| Compound | Symmetry | System | Method | Remark | Result | experiment |
|---|---|---|---|---|---|---|
| manganese cobalt selenide (MnCoSe) | F-43m | - | revPBE | - | mean density of states in a window of roughly ±0.2 eV centred on EF 0.557 states/eV per atom; average band velocity magnitude at EF 2.915 10⁵ m/s; spin polarization around the Fermi energy 99.27 %; largest atomic spin magnetic moment 3.287 μ_B | - |
| titanium iridium silicide (Ti3IrSi4) | Pm | -1.6% equibiaxial strain in (001) | r²SCAN | - | mean density of states in a window of roughly ±0.2 eV centred on EF 0.520 states/eV per atom; elastic strain energy 6.019 meV atom⁻¹; direction-averaged in-plane stress σip (positive for tension) -3.978 GPa | - |
| hcp Mg | P63/mmc | - | r²SCAN | - | mean density of states in a window of roughly ±0.2 eV centred on EF 0.334 states/eV per atom; average band velocity magnitude at EF 10.12 10⁵ m/s; melting temperature 1032 K | melting point = 922 K (hexagonal) |
| Ni2Pt2GeSi3 | Pm | +1.6% (001) biaxial strain, out-of-plane dimension fixed | PBE | - | mean density of states in a window of roughly ±0.2 eV centred on EF 0.316 states/eV per atom | - |
| intermetallic TiNbAl4 | Amm2 | - | revTPSS | - | mean density of states in a window of roughly ±0.2 eV centred on EF 0.412 states/eV per atom | - |
| Ga3SbS4 | I4/mmm | -3% biaxial strain in the (001) plane | PBEsol | doubtful | mean density of states in a window of roughly ±0.2 eV centred on EF 0.436 states/eV per atom | - |
| ZrCoH3 | Cmcm | spins ferromagnetic | vdW-DF-C09 | - | mean density of states in a window of roughly ±0.2 eV centred on EF 0.507 states/eV per atom; largest atomic spin magnetic moment 0.005 μ_B | - |
| iron nickel germanide (FeNi2Ge) | P4/mmm | +1% equibiaxial strain in (001) | PBE | not the ground state | mean density of states in a window of roughly ±0.2 eV centred on EF 0.793 states/eV per atom; average band velocity magnitude at EF 2.206 10⁵ m/s; spin polarization around the Fermi energy -50.38 %; largest atomic spin magnetic moment 2.238 μ_B; elastic strain energy 1.843 meV atom⁻¹; direction-averaged in-plane stress σip (positive for tension) 2.535 GPa | - |